molybdenite (molybdenum(IV) sulfide) in P6$_{3}$/mmc, Se–Ti complex (Se$_\text{S}$–Ti$_\text{Mo}$), 2H polytype, at the measured lattice, charge -2, atom: Mo with 5 S at 2.39 to 2.40 Å and 1 Se at 2.52 Å, 2.5 Å from the defect; r2SCAN ΔSCF (remark: such values missed their lab check, which had only other elements); ΔBE(Mo 3d) vs. defect-free bulk -1.05 eV; Mo 3d BE shift due to initial-state effects, relative to the perfect lattice -1.02 eV; final-state contribution to the Mo 3d core-level shift relative to the perfect crystal -0.03 eV
2H-tungsten disulphide in P6$_{3}$/mmc, Cl–Mo complex (Cl$_\text{S}$–Mo$_\text{W}$), 2H polytype, at the measured lattice, charge +1, atom: Mo with 5 S at 2.39 to 2.40 Å and 1 Cl at 2.46 Å, part of the defect; HSE06 ΔSCF on r2SCAN geometries (remark: such values missed their lab check, which had only other elements); Mo 3d binding energy minus that of molybdenum substituting for tungsten in charge state 0 0.67 eV